formula, case, theory, remark, nuclear quadrupole coupling constant C_Q of ⁶⁷Zn [MHz], η (EFG)
a-InGaZnO4 at a low density of 5.53 g/cm³, "Zn atom (neighbours O at 1.80, 1.88 and 2.20 Å; nearest metal Zn at 2.90 Å; 2.41 Å from the defect) at an O vacancy (charge +2; the missing O was bonded to 2 Ga and 3 Zn; nearest metals Zn at 2.1 Å, Ga at 2.2 Å, Zn at 2.4 Å, Zn at 2.4 Å and Ga at 2.8 Å)", LAK on r²SCAN geometries, such values missed their lab check; a learned potential made the glass; includes a lasting rearrangement of the glass, -51.4, 0.69